Computed values

W23Sn3Bi3 (P4mm), (001) surface by r²SCAN+rVV10 -> E<sub>surf</sub> 0.29 J m-2
tetragonal Ta-W-Sn-Bi compound Ta<sub>9</sub>W<sub>12</sub>SnBi (I4/mmm, No. 139) by r2SCAN -> elongation ratio of the Wulff shape 1, flatness of the Wulff polyhedron 44.10, surface area fraction of the dominant form on the equilibrium crystal shape 96 %, sphericity of the equilibrium crystal shape 0.19